bare Ru(0001) versus α-cristobalite SiO2(101) with 4.9 Si-H per nm², initial uptake of (1-ethyl-1,4-cyclohexadiene)(ethylbenzene)ruthenium with no inhibitor, gas-phase precursor at a pressure of 10 Pa by transition-state theory on rev-vdW-DF2//r2SCAN+rVV10 (no better than guessing on published processes) (remark: this method missed its lab check on sticking probabilities; first steps on ideal surfaces, not a film's selectivity; the limits are for a further step that takes 1 s or no time; this approach missed its lab check on selectivity; uptake on H-terminated cristobalite is rough; uptake on Ru(0001) may be too high) → log10(r_Ru(0001) / r_H:cristobalite), lower limit, at 150 °C 16.1, upper limit of the common logarithm of the uptake rate on Ru(0001) relative to H-passivated cristobalite at 150 °C 17.2